Calculated properties

Al(CH3)2Cp adsorbed on Al-terminated D023-ZrAl3(110) by rev-vdW-DF2 (remark: some starts fell apart, so it may be short-lived) -> shortest aluminum-aluminum bond from adsorbate to surface 2.60 Å, shortest Al-Zr distance (adsorbate Al, surface Zr) 2.90 Å, shortest C-Al distance (adsorbate C, surface Al) 2.24 Å, longest Al-C bond length in the adsorbate 2.21 Å, longest carbon-carbon bond length in the adsorbate 1.45 Å
tetragonal strontium titanium oxide, Cu on the Ti site (Cu<sub>Ti</sub>), total magnetic moment 1 μB for q = +2 and 0 μB for q = +1 by HISS (remark: a lower electronic state was found; depends on the cell's size; may include a distortion of the host itself; such values missed their lab check) -> vertical PL energy, conduction band electron captured by the defect at q = +2 1.58 eV, vertical photoionisation energy for hole release from charge state +2 2.48 eV
pristine (0001) facet of hexagonal-phase La<sub>2</sub>O<sub>3</sub>, O atom (bonded to C, and to 2 La of the surface) of intact adsorbed acetic acid, surface coverage 0.83 nm⁻² by r2SCAN ΔSCF on r2SCAN+rVV10 geometries (remark: its lab check passed, but had no case like this; the substrate's O line converged slowly; at best metastable, as a reacted form is lower; a little less sure, as it converged slowly) -> O 1s binding energy shift relative to the substrate peak 1.75 eV, relaxation contribution to the O 1s chemical shift with respect to the substrate peak 1.17 eV
Al<sub>4</sub>Sb<sub>3</sub>As (#215), O on the As site (O<sub>As</sub>), chemically ordered alloy by HSE06 (remark: a further charge may be stable; this method missed its lab check) -> highest thermodynamically stable charge state 1 e, lowest thermodynamically stable charge state -1 e
OH-terminated α-cristobalite SiO<sub>2</sub>(101) bearing 4.9 single Si–OH groups per square nanometer, C atom (in C8H21HfN2; bonded to 2 H, N and C; C-N 1.45 Å, C-C 1.53 Å) of the adsorbed product of the step O-Hf(NEt2)3* → O-HfH(NEt2)2* + EtN=CHMe (earlier: Hf(NEt2)4 binds at O-H and loses NEt2 as HNEt2), surface coverage 0.61 nm⁻² by HSE06 ΔSCF on r2SCAN+rVV10 geometries (remark: not checked against measurements; the product may have lower forms) -> core-level C 1s binding-energy shift (relative to C bonded to 2 H, N and C in gaseous Hf(NEt2)4, a mean over 8 such atoms) 0.53 eV
F⁻-induced Ge–O bond scission in the GeO model cluster Ge(OH)-OGeOH in water, 3 additional explicit H₂O, etchant at 1 mol L⁻¹, associative reaction path by LC-ωPBE-D3(BJ)/SMD//B3LYP-D4 (remark: this method missed its lab check; counts from a minimum that may not be reached) -> ΔG‡(25 °C, largest rise from reactants or any earlier minimum, incl. off-path) 64.5 kJ mol⁻¹, log10 of the Eyring rate constant per bond (s⁻¹) at 25 °C and 1 M etchant 1.5
additional magnesium atom in the amorphous ZrO<sub>2</sub> matrix, in charge state +2, E<sub>F</sub> = (E<sub>VBM</sub> + E<sub>CBM</sub>)/2, averaged over the most favourable site per cell by PBEsol on r2SCAN geometries (remark: not checked against measurements; a learned potential made the glass) -> solution energy relative to bulk Mg -3.75 eV, formation energy with μ_Mg set to the energy of an isolated Mg atom -5.46 eV
O-site N near the a-Al<sub>2</sub>O<sub>3</sub>/a-InGaZnO<sub>4</sub> interface, at a depth of 6.6 Å in amorphous InGaZnO<sub>4</sub> from interface 2 by TASK (remark: one site in one model; shallow levels aren't counted; includes a wider rearrangement of the stack; a more oxidized form may be more stable) -> preferred charge state for a Fermi level at the valence band top of amorphous InGaZnO<sub>4</sub> 5 e, equilibrium defect charge in the n-type limit, E<sub>F</sub> = E<sub>C</sub> of amorphous InGaZnO<sub>4</sub> -1 e
cubic cerium(IV) oxide, Pt on the Ce site (Pt<sub>Ce</sub>), dopant-favourable growth limit, (Δμ_Pt, Δμ_Ce) = (0, -8.97) eV with respect to the elements by r2SCAN with HSE06 band edges (remark: not checked against measurements) -> charge-state -1 formation energy (E<sub>F</sub> at the VB maximum) 5.04 eV, charge-state -2 formation energy (E<sub>F</sub> at the VB maximum) 6.71 eV, defect formation enthalpy with the Fermi energy at midgap 2.60 eV
zinc blende gallium antimonide (#216), Cr on the Ga site (Cr<sub>Ga</sub>), total magnetic moment 3 μB for q = 0 and 4 μB for q = -1 by r²SCAN (remark: may be a broken-symmetry spin state) -> ΔQ (0/-1) 2.70 amu^½ Å, largest shift in atomic position between the relaxed 0 and -1 charge states 0.10 Å
MgO (magnesia) (#225), Rh on the Mg site (Rh<sub>Mg</sub>), charge +2, spin 1/2, about D4h symmetry, nucleus: O with 6 Mg at 2.05 to 2.13 Å, 4.68 Å from the atom with the most spin, mean of 8 alike by r2SCAN on HSE06 geometries (remark: in a test radical the isotropic part was over 25% off the all-electron value) -> ¹⁷O isotropic hyperfine coupling constant -0.43 MHz, anisotropic ¹⁷O hyperfine coupling constant b (A∥ = a + 2b) -0.53 MHz
luzonite Ga3AlAs4 (P-43m), Sb on Ga's site, an ordered alloy by HSE06 -> highest thermodynamically stable charge state 2 e, lowest thermodynamically stable charge state 0.00 e
AlH(CH<sub>3</sub>)<sub>2</sub>(ads) → AlH(CH<sub>3</sub>)(ads) + CH<sub>3</sub>(ads) on Al<sub>3</sub>Ta(110) (Al termination, Ta precoverage 17.9 nm⁻²), periodic surface cell of 1.4 square nanometres by harmonic transition-state theory on RPBE//rev-vdW-DF2 (remark: the barrier may be too high, as the path starts above the reactants' lowest state; further bonds break past the saddle) -> log10 of the reactive uptake coefficient per gas-surface collision at T = 300 °C 0.0
aqueous cleavage of the Sn-O bond of Sn(OH)3-OZn(OH)(H2O)2 (a cluster model of an oxide of In, Ga, Zn or Sn, such as IGZO or ITO) by acid hydrolysis with H3O⁺, 1 M etchant, +3 explicit H2O, hydrolytic cleavage by LC-ωPBE-D3(BJ)/SMD//B3LYP-D4 (remark: this method missed its lab check; includes the metal's uptake of water; the metal may hold too few waters; forms with a further bridge, which can be much lower, were left out) -> G(reactant complex) − G(separated reactants) at 25 °C -128.6 kJ mol⁻¹, G<sub>rel</sub>(TS) referenced to separated reactants, Sn-O bond cleavage plus H transfer, 25 °C -79.2 kJ mol⁻¹, free energy of the product complex with respect to the isolated reactants at 25 °C -104.8 kJ mol⁻¹
gaseous AsH2(NEt2), name: (diethylamino)arsine by binary-encounter-Bethe (BEB) theory on Hartree-Fock orbitals with an ωB97M-V threshold (remark: this method missed its lab check) -> maximum total electron ionization cross section σ<sub>max</sub> 17.5 Å²
H/Ru(10-10) with 6.5 H atoms nm⁻² adsorbed on the originally clean surface, removal of one surface atom as Ru(g), in-plane supercell area: 0.92 nm2 by rev-vdW-DF2//r2SCAN+rVV10 (remark: not checked against measurements; an upper bound; its electronic state is in doubt; r2SCAN+rVV10's magnetism here may be an artefact) -> energy of removal at the most favourable site found, using surface ligands where any are needed 8.25 eV
an adlayer of cod on Ir(100), 1.19 nm² cell, cod: 1,5-cyclooctadiene by r2SCAN+rVV10//rev-vdW-DF2 (remark: not checked against measurements) -> adsorption energy per adsorbate averaged over the adlayer, 0.8 per square nanometre, negative if bound -3.30 eV, adsorption energy per adsorbate averaged over the adlayer, 1.7 per square nanometre, negative if bound -3.25 eV, adsorption energy per adsorbate averaged over the adlayer, 3.4 per square nanometre, negative if bound -2.43 eV
monoclinic-phase HfO<sub>2</sub> (-111), bare prior to replacing O with 2 Br (3.1 per square nanometre), recoil ejection of HfBr2 from the surface, 30.62 eV recoil along the outward surface normal applied to HfBr<sub>2</sub> as a unit, bridging ligands included, 4 Hf-O and 3 Br-Hf surface bonds, Hf 2.50 Å beneath the topmost atom, 1.31 nm² supercell, T = 0 K, single MD trajectory, fragment taken as the kicked atoms with any ligands carried along, less any that detached by r2SCAN molecular dynamics -> vertical rise of the escaping fragment at 13.89 fs 0.57 Å, vertical rise of the escaping fragment at 25.18 fs 1.01 Å, vertical rise of the escaping fragment at 39.43 fs 1.52 Å, vertical rise of the escaping fragment at 54.51 fs 2.02 Å, vertical rise of the escaping fragment at 70.46 fs 2.50 Å, vertical rise of the escaping fragment at 90.18 fs 3.03 Å
I atom transfer from adsorbed AlI<sub>3</sub> to the Al-terminated NiAl(100) surface, leaving AlI<sub>2</sub>* by rev-vdW-DF2 (remark: this method puts whole depositions too far uphill; an adsorbate has partly split) -> reaction energy relative to isolated adsorbed species, without coadsorbate interactions -0.30 eV
amorphous In-Ga-Zn oxide (In:Ga:Zn = 2:3:1), O vacancy (charge +1; the missing O was bonded to 1 In and 2 Ga; nearest metals In at 1.4 Å, Ga at 2.0 Å, Ga at 2.4 Å, In at 3.3 Å and Zn at 3.5 Å) by HSE06 on r2SCAN geometries (remark: not checked against measurements; a learned potential made the glass; this form is never the stable one in HSE06) -> In, Ga and H hyperfine-induced ESR width (SD of the full spectrum about its centre) 147.3 mT, second-moment width √M<sub>2</sub> of the full In, Ga and H ESR hyperfine envelope omitting the nucleus with the largest share of M<sub>2</sub> 54.3 mT, spin PR (fraction of the ~170-atom supercell) 0.042
Sb/TaC(100) (single adatom, bare surface) by rev-vdW-DF2 (remark: not checked against measurements) -> E<sub>ad</sub>, free-atom reference (negative for exothermic adsorption) -3.347 eV
Y-segregated Mo(001)/TiN(001) coincidence interface, one impurity atom per 0.79 nm², near-coincidence match of 8:9 surface cells, in-plane rotation 45°, misfit accommodated by straining TiN -0.7% and -0.7% by PBEsol (remark: the same calculation in r2SCAN missed its lab check; an idealized interface, with no sites tried inside the TiN) -> Δ(2γ_int) per solute atom in the Rice-Wang model, solute on the Mo fracture surface (negative = embrittling) -1.10 eV
V_O near the interface of HfO<sub>2</sub>/SiO<sub>2</sub> on Si<sub>0.75</sub>Ge<sub>0.25</sub>(001) pseudomorphically strained to Si, 0.9 Å into amorphous SiO<sub>2</sub> from interface 1, the upper Si<sub>0.75</sub>Ge<sub>0.25</sub>(001) face against SiO<sub>2</sub>, site bonded to 2 Si by TASK (remark: one site in one model; shallow levels aren't counted) -> charge state with the lowest formation energy at every Fermi level in the Si<sub>0.75</sub>Ge<sub>0.25</sub> gap 0.00 e
amorphous gallium-zinc oxide (5:1 Ga:Zn), Ga atom (bonded to 5 O; 3.58 Å from the defect) at an O vacancy (charge 0; the missing O was bonded to 3 Ga; nearest metals Ga at 1.5 Å, Ga at 1.6 Å, Ga at 2.1 Å, Ga at 3.6 Å and Ga at 3.7 Å) by LAK on r2SCAN geometries (remark: such values missed their lab check; a learned potential made the glass) -> ⁷¹Ga quadrupolar coupling constant C_Q -22.3 MHz
4H-silicon carbide, O–Ga complex (O<sub>i</sub>–Ga<sub>Si</sub>), 4H polytype, charge 0, spin 1/2, on the quasi-cubic site of Si, about Cs symmetry, nucleus: Ga with 3 C at 1.94 to 1.96 Å and 1 O at 2.01 Å, part of the defect, 2.45 Å from the atom with the most spin by HSE06 -> e²qQ/h for ⁶⁹Ga 90.0 MHz, asymmetry parameter of the electric-field-gradient (EFG) tensor 0.11, net unpaired spin inside the atomic Voronoi polyhedron 0.008 electrons, PAW-sphere s spin population of the atom -0.002 electrons, p-projected spin magnetization within the atom's PAW sphere -0.008 electrons, d-orbital spin population in the atom's PAW sphere 0.013 electrons
intermediate of the gas-phase protolysis Pt(CH3)2(cod) + PH3 → Pt(CH3)(PH2)(cod) + CH4, singlet, whose only reacting bonds are the old Pt-C and the new Pt-P; cod: 1,5-cyclooctadiene by ωB97M-V//ωB97X-D3(BJ) (remark: not checked against measurements) -> enthalpy change from the free reactants at 298 K 45.9 kJ mol⁻¹
CNH<sub>2</sub>(a) → CNH(a) + H(a) on RuAl(110)-Al/Ru by RPBE//rev-vdW-DF2 -> intrinsic activation energy of the surface step, from the adsorbed reactant 1.41 eV
amorphous La2Hf2O7, reaction La-O + HCl → La-Cl + H-O of one molecule with one La-O bond, at one 2.55 Å bond picked as typical, with the attacked La bonded to 8 O, and the leaving O to 1 Hf and 3 La at angles of 101°, 111° and 115° to the bond by r2SCAN+rVV10 (remark: a learned potential made the glass) -> calculated band gap at Γ of the host cell before the molecule is added 4.20 eV
Co (cobalt) (#225), sheared along [-1-12] on (111), cell otherwise free to relax by RPBE (remark: past the first instability in PBEsol) -> true shear stress τ at γ = 38.5% 14.2 GPa
wurtzite ZnO (P63mc), B on O's site, charge +3, B relaxed off the site, like an interstitial beside a vacancy, no free-carrier scattering, 1e20 defects/cm³ by r2SCAN + T-matrix and Boltzmann transport (remark: this method missed its lab check on dopants that give free carriers) -> average mass-only phonon-defect scattering rate at 1.5 THz 0.0049 ns⁻¹, average mass-only phonon-defect scattering rate at 2 THz 0.015 ns⁻¹, average mass-only phonon-defect scattering rate at 3 THz 0.12 ns⁻¹, average mass-only phonon-defect scattering rate at 4 THz 0.11 ns⁻¹
bilayer GaSe-type In<sub>2</sub>SeTe, AbbA CbbC stacking, top layer flipped relative to the bottom one so that Te faces Te, top layer Te-In-In-Se from the bottom, stacking listed bottom to top, anions in uppercase by LDA (remark: not checked against measurements) -> calculated bandgap energy 0.78 eV
wurtzite AlN (P63mc), O on N's site next to Ti on Al's site, charge +1, spin 1/2, about Cs symmetry, nucleus: Al with 4 N at 1.87 to 1.91 Å, 2.98 Å from the atom with the most spin, mean of 2 alike by HSE06 (remark: the isotropic part lacks core polarization) -> a<sub>iso</sub>(²⁷Al) 2.78 MHz, ²⁷Al anisotropic hyperfine constant b (A∥ = a + 2b) 0.70 MHz